First-principles data

According to r2SCAN on r2SCAN+rVV10 geometries, a freestanding (001)-oriented HfO2 thin film 3 cation layers thick, cut from the ferroelectric orthorhombic Pca2_1 phase (polar axis: c, supercell: 1×2, negative-to-positive face transfer: 1 O²⁻ per 52 Å²) (remark: not checked against measurements; the bare film is only metastable; it may have no barrier to the lower form; only metastable) has an energy change from the bare film (per pair of charges put on the faces, negative if favorable) of -2.145 eV.

According to LDA on r2SCAN+rVV10 geometries, a freestanding (001)-oriented Hf0.5Zr0.5O2 thin film 6 cation layers thick, cut from the ferroelectric orthorhombic Pca2_1 phase (spontaneous polarization along c, Hf and Zr on alternating atomic planes, 1 × 2 lateral cell, positive face gains and negative face loses 1 O²⁻ per 53 Å²) (remark: not checked against measurements; it may have no barrier to the lower form; rough, as the bare film leaves this phase; only metastable) has an energy change from the bare film (per pair of charges put on the faces, negative if favorable) of 2.565 eV.

According to LDA on r2SCAN+rVV10 geometries, a freestanding (001)-oriented ZrO2 thin film 6 cation layers thick, cut from the ferroelectric orthorhombic Pca2_1 phase (polar axis: c, cell area: 27 Å², adsorbed H2O: 1 per face, H⁺ moved from positive to negative face: 1) (remark: not checked against measurements; rough, as the bare film leaves this phase) has an energy change from the bare film (per cell, taking up H2O, negative if favorable) of -3.604 eV.